Computed values

With r2SCAN+rVV10, we obtain for a single Si adatom on W(100) (remark: the slab's magnetism may be an artefact) a distance to the nearest W atom (at the easiest hop's saddle) of 2.45 Å, a height above the clean surface's outermost atom (at the easiest hop's saddle) of 1.75 Å, a Bader charge (at the easiest hop's saddle) of -0.28 e and a magnitude of its Hirshfeld spin moment (at the easiest hop's saddle) of 0.00 μB.
Calculations on a single Fe adatom on bare tetragonal W2N(001), of the β-Mo2N type with rev-vdW-DF2 (remark: the adatom is metastable, as it's lower once it enters or rearranges the surface; the surface is metastable, as it has a lower form) yield a distance to the nearest W atom (at its lowest site) of 2.54 Å, a height above the clean surface's outermost atom (at its lowest site) of 1.20 Å, a Bader charge (at its lowest site) of -0.11 e and a magnitude of its Hirshfeld spin moment (at its lowest site) of 2.87 μB.